{"formula": "Sr2RuSnO6", "sg": "I4/m", "case": "(100) biaxial strain, ε = -0.5%", "xc": "DFT (PBE)", "remark": "not the ground state", "volume [Å³ per atom]": 13.1}